Calculated properties

AlMn5 (Cmmm, no. 65) / PET-OMat-S (machine-learned potential) / bulk modulus B_0 132 GPa
Al2CoFe (I4_1/amd, no. 141) / LDA / bulk modulus B_0 207 GPa
ZnMnSrSb (P4/nmm, no. 129) / PBEsol (remark: not the ground state) / bulk modulus B_0 47 GPa
SrAgZn (P-62m) / PET-MAD-S 1.6 (machine-learned potential) / bulk modulus B_0 39 GPa
Fe2CsAs2 (I4/mmm, no. 139) / PET-OMat-S (machine-learned potential) / bulk modulus B_0 32 GPa
AlCu3Nb (Cmcm, no. 63) / r2SCAN / bulk modulus B_0 164 GPa
FeCo3Ni3 (I4mm) / EAM (force field) / bulk modulus B_0 169 GPa
Ni6PtFe5 (Cmmm, no. 65) / EAM (force field) / bulk modulus B_0 158 GPa
Li2SiSO6 (R3, no. 146) / PBEsol / bulk modulus B_0 115 GPa
Cd4AuPt3 (P4/mmm, no. 123) / PET-OMAD-S (machine-learned potential) / bulk modulus B_0 143 GPa
AuCa2C (Cmcm, no. 63) / PET-MAD-S 1.6 (machine-learned potential) / bulk modulus B_0 56 GPa
InAuSc2 (P4/mmm, no. 123) / PET-MAD-S 1.6 (machine-learned potential) / bulk modulus B_0 76 GPa